When extra O atom at an interstitial site near the amorphous Al<sub>2</sub>O<sub>3</sub>/amorphous InGa<sub>3</sub>Zn<sub>2</sub>O<sub>8</sub> interface (2.2 Å from interface 1 inside amorphous InGa<sub>3</sub>Zn<sub>2</sub>O<sub>8</sub>, coordinated by 1 Al + 1 In + 1 Zn in the +2 charge state and by 2 Al + 1 Ga + 1 Zn in the -2 state) is calculated with DFT-r2SCAN (remark: one site in one model; one charge is only metastable; the glass itself may hold the carrier; includes a wider rearrangement of the stack; not converged with the cell's size; its depth differs with its charge; the same calculation in HSE06 missed its lab check), the transition level above valence band of amorphous InGa3Zn2O8 (0/-1) is 1.76 eV.
We ran DFT-HSE06 on V_O with added S near the a-HfO<sub>2</sub>/a-InGa<sub>3</sub>Zn<sub>2</sub>O<sub>8</sub> interface (in the amorphous HfO<sub>2</sub>, 0.2 Å away from interface 1) (remark: one site in one model; one charge is only metastable; the glass itself may hold the carrier; the passivant doesn't stay bonded at the defect; includes a wider rearrangement of the stack; an unsure charge correction; this method missed its lab check) and found that its transition level above valence band of amorphous InGa3Zn2O8 (+6/+5) is 3.29 eV.